DFT results

formula; system; method; remark; result
the reaction Al(CH3)3* + RhCl3* → Al(CH3)3Cl* + RhCl2* on Al/Rh-terminated RhAl(110); -; harmonic transition-state theory on RPBE//rev-vdW-DF2; "close to its periodic image, so may depend on the cell's size; further bonds break past the saddle"; "log10 k_fwd (s⁻¹ per site, unit coverages) at 200 °C 8.0; log10 k_fwd (s⁻¹ per site, unit coverages) at 300 °C 8.6; log10 k_fwd (s⁻¹ per site, unit coverages) at 400 °C 9.1"
van der Waals stack of 4 MoS₂ monolayers in AbA/CaC/BcB/CbC registry; stacking listed bottom to top, anions in uppercase; rev-vdW-DF2; not checked against measurements; calculated band gap 1.0 eV